Calculated properties

Li4Mn5O10 in P-1 | r2SCAN+U | ΔE to next VB (same spin) 0.05 eV
V3W2Si3 in Ibam | r²SCAN | average Bader charge of V 0.86 e | average Bader charge of W 0.08 e | average Bader charge of Si -0.91 e
triclinic Mo3Te2Se7Br10 in P-1, #2 | r2SCAN+rVV10 | energy separation between the two highest valence bands 0.00 eV
rhombohedral CaLa2ZrO6 in R-3, #148 | r²SCAN | nearest-neighbour Zr–O distance 2.10 angstrom | nearest-neighbour Ca–O distance 2.32 angstrom | nearest-neighbour La–O distance 2.35 angstrom
trigonal RbNiAsBr6 in P312, #149 | r2SCAN+U+rVV10 shifted to the HSE06 gap | ordinary index n_o at 589 nm (E ⊥ c) 2.20 | refractive index at 589 nm for light polarized along c 2.10
monoclinic BaSO4 in P2_1/c, #14 | r²SCAN | r2SCAN band gap without spin-orbit coupling 6.73 eV
orthorhombic LaNpF6 in Amm2, #38 | r2SCAN+U | volume 13.6 A^3/atom
tetragonal ZrIr2Pd in P4/mmm, #123 | r²SCAN | density of states at the Fermi level 0.61 per eV per atom